formula & case & functional & remark & result \\
\hline
ClF3 adsorbed on amorphous SiO2 with 4.1 OH per nm² & coverage 0.69 per nm², intact & rev-vdW-DF2//r2SCAN+rVV10 & the same calculation in r2SCAN+rVV10 missed its lab check; one small patch, and a learned potential made the glass; the surface is metastable, as it has a lower form & adsorption energy, negative when adsorption is favourable -0.68 eV \\
gas-phase dissociative electron attachment e⁻ + Ni(OH)(acac) → Ni(acac) + OH⁻ & acac: acetylacetonato & PBE0-D3(BJ)//ωB97X-D3(BJ) & not checked against measurements & thermochemical onset at 0 K 1.94 eV \\
H⁻ + B(NH3)⁺ ion-pair channel of gas-phase BH(NH3) under electron impact & - & B2GP-PLYP-D3(BJ)//ωB97X-D3(BJ) & not checked against measurements; a ground state's spin is unsure & thermochemical onset at 0 K 8.95 eV \\
gaseous MoOBr3⁻ & triplet, anion of: tribromooxomolybdenum & B2GP-PLYP-D3(BJ)//ωB97X-D3(BJ) & the singlet is spin-contaminated, so the true gap is probably about twice this & electronic energy of the singlet state with respect to the triplet state 0.28 eV \\
V_O point defect at the 180° DW on (100) in o-Hf0.5Zr0.5O2 (Pca2_1) & with the tetragonal pattern kept and the polar layers in register, cations ordered in planes that alternate along c, charge 0, defect at (0.25, 0.75, 0.25) of the non-polar parent's cell, 3-fold O site, one defect per 51 Å² of wall & r2SCAN on r2SCAN+rVV10 geometries & not checked against measurements; the wall slides freely from some places; the fixed cell favours places midway through a step & trapping energy of the defect at the domain wall, positive if attractive 0.133 eV \\
hydrogenated amorphous SiCN with 21 atomic percent hydrogen (simulated as Si46N32C26H28) & one NH3 molecule, at one cell's lowest site, centred 0.4 Å from the nearest atom of the undisturbed glass, closest contact N to Si 1.86 Å, at rest & r2SCAN+rVV10 & the glass is a bond-switching model; bonds of the glass change; for the intact gas, which may also react with the glass; counted from a lower form of the glass & 7th highest harmonic frequency of the guest (host atoms fixed) 930 cm^-1; 8th highest harmonic frequency of the guest (host atoms fixed) 830 cm^-1; 9th highest harmonic frequency of the guest (host atoms fixed) 500 cm^-1; 10th highest harmonic frequency of the guest (host atoms fixed) 390 cm^-1; 11th highest harmonic frequency of the guest (host atoms fixed) 240 cm^-1; 12th highest harmonic frequency of the guest (host atoms fixed) 190 cm^-1 \\
post-reaction complex for the gas-phase ligand metathesis Ti(CH3)Cl3 + AlH3 → TiH(CH3)Cl2 + AlH2Cl & singlet & ωB97X-D3(BJ) & - & scissile Ti–Cl bond distance 3.95 Å; Mayer bond index of the Ti-Cl bond that the reaction cleaves 0.03; scissile Al–H bond distance 1.71 Å; Mayer bond index of the Al-H bond that the reaction cleaves 0.46; Ti–H distance (bond formed in the reaction) 1.81 Å; Mayer bond order (MBO) of the Ti–H bond created during the reaction 0.47 \\
calcium-doped ZrO2, antipolar orthorhombic phase (Pbca), 3.12% of cation sites doped, 1.56% of oxygen sites vacant as compensation & clamped to the polar phase's (111) plane at -3% biaxial strain, in its own lowest orientation, one quasi-random Zr31CaO63 cell & PBEsol & not checked against measurements & total energy relative to the ferroelectric orthorhombic (Pca2_1) film -19.0 meV per formula unit \\
amorphous In-Ga-Zn-O (In:Ga:Zn = 3:1:1) & Zn atom (neighbours O at 1.88, 1.94, 1.96 and 2.02 Å; nearest metal Ga at 2.90 Å), defect-free, quenched sample 3 & LAK ΔSCF on r2SCAN geometries & not checked against measurements; a learned potential made the glass & Zn 2p chemical shift in binding energy, referenced to the average of all Zn sites in the defect-free film 0.06 eV \\
amorphous Al2SiO5 network & reaction Si-O + NH3 → Si-NH2 + H-O of one molecule with one Si-O bond, at one 1.66 Å bond picked as typical, with the attacked Si bonded to 4 O, and the leaving O to 1 Si and 2 Al at angles of 106° and 116° to the bond & rev-vdW-DF2 on r2SCAN+rVV10 geometries & not checked against measurements; a learned potential made the glass; other bonds change too; the search is unsure in glasses with a metal & insertion energy of the intact molecule from the gas phase to a site beside the bond in the empty glass -0.55 eV \\
a-InGaZnO4 at a low density of 5.53 g/cm³ & O atom (bonded to 1 In, 1 Ga and 2 Zn; 3.81 Å from the defect) at interstitial H (charge -1; as a hydroxyl; nearest metals Zn at 2.4 Å, Zn at 2.5 Å, Zn at 2.7 Å, In at 3.2 Å and Ga at 3.3 Å) & r2SCAN & such values missed their lab check; a learned potential made the glass; it may ionize in a larger cell; metals trap two of the electrons, and in HSE06 such forms are almost never as stable as charge +1; includes a lasting rearrangement of the glass & ¹⁷O quadrupolar coupling constant C_Q -2.50 MHz; ηQ 0.81 \\
the aqueous conversion of [MoO2(C4H5O6)(OH)(H2O)] (distorted octahedral, singlet, ligand bound by 1 alcohol OH and 1 carboxyl O, protonated at alcohol O, carboxyl O and coordinated alcohol O) to [MoO2(C4H5O6)(OH)] (octahedral, singlet, ligand bound by 1 alcohol O and 2 carboxyl O, protonated at alcohol O and carboxyl O ×2) & balanced by liquid water; ligand, in any protonation state: L-tartrate & r2SCAN-D4/SMD//B3LYP-D4 with no outer waters & not checked against measurements & standard-state Gibbs free energy change (25 °C) 12.1 kJ/mol \\
otherwise H-covered Si(001)-2×1 & band of the bend of CH bonded to C and Si (the 2nd highest in wavenumber of 3 such; one mode per cell) at the reacting site after the step C2H2(g) → C2H2* (at the two atoms of one dimer (bare Si and bare Si)), 2.4 nm² cell & PBEsol & not checked against measurements; the product may have lower forms & per-cell infrared absorption intensity for light polarized normal to the surface 0.0 km/mol \\
Zn at the Σ3 (112)[1-10] symmetric tilt grain boundary in bcc Mo & substituting for Mo 1.4 Å from the boundary plane, one solute atom per 0.73 nm² & r2SCAN & this method missed its lab check & energy of the segregated solute minus that of the solute on a substitutional site in bulk Mo -0.20 eV \\
cubic rocksalt (B1) GaN with 25% ytterbium substitution on the cation sublattice & stress-free, one quasi-random Ga36Yb12N48 cell & PBEsol & the same calculation in r2SCAN+rVV10 missed its lab check & ΔE vs. wurtzite (B4) 488.2 meV per formula unit \\
ZnO (zinc oxide) & O vacancy defect (v_{O}), net spin 1 μB at charge +1 and 0 μB at charge 0 & DD-r2SCAN & one charge is never the lowest (negative U); such values missed their lab check & free-to-bound emission linewidth at 0 K (hole capture in charge state 0) 0.40 eV \\